Calculated properties

formula & symmetry & case & method & result \\
\hline
SbB$_{7}$O$_{12}$ & P1, #1 & - & DFT (r2SCAN) & magnetic moment 0.0 μB/atom \\
TiWO$_{2}$(PO$_{4}$)$_{2}$ & P2$_{1}$, #4 & - & r2SCAN+U & bulk modulus 61 GPa \\
Ti6Ga2Ge4C3 & C2/c & (001) surface & DFT (r2SCAN) & electron work function 5.0 eV \\
Hg$_{2}$ZnTe$_{3}$ & Cc, #9 & (010) surface plane & r2SCAN+rVV10 & surface energy 0.3 J/m² \\
CaHf(CN$_{2}$)$_{3}$ & R3c, #161 & - & an estimate of Ce³⁺'s light (r2SCAN+U ΔSCF and a learned potential's force constants) & Ce(III) luminescence Stokes shift (est.) 0.19 eV; estimated FWHM of each of the two Ce³⁺ emission bands at room temperature 183 meV \\
KHf$_{2}$TaN$_{4}$ & P6$_{3}$mc, #186 & (0001) surface plane & DFT (r2SCAN) & surface energy 0.5 J/m² \\
CeHfO$_{2}$N & Pna2$_{1}$, #33 & - & DFT (r2SCAN) & shear elastic modulus 99 GPa; Young's modulus 252 GPa \\
AuScW$_{2}$N$_{4}$ & P6$_{3}$/mmc, #194 & - & DFT (r2SCAN) & magnetic moment 0.0 μB/atom \\